Simulation summary

Ca$_{8}$Cr$_{3}$RhV$_{4}$O$_{24}$ (space group #2); r²SCAN+U; calculated band-gap energy: 0.81 eV
CdInGaSnP$_{4}$ (space group #82), temperature: 300; Boltzmann equation in r²SCAN+rVV10; average lattice thermal conductivity at 300 K (r2SCAN+rVV10): 24.2 W/m-K; lowest directional κ$_{L}$ at 300 K (r2SCAN, phonon BTE): 22.90 W/m-K; lattice thermal conductivity anisotropy ratio κ$_{max}$/κ$_{min}$ at 300 K (BTE, r2SCAN): 1.08